Calculated properties

| Formula | Symmetry | System | Functional | Result |
|---|---|---|---|---|
| Ag3Cu | P-6m2 | - | r2SCAN+D4 | E_form 0.1 eV per atom |
| Sn3Si5C3Ge5 | Pm | neutral carbon-on-germanium antisite (C(Ge)) (site 2 of 5), 32-atom supercell, elemental reference states | PET-MAD-S 1.6 (machine-learned potential) | E_form 1.7 eV |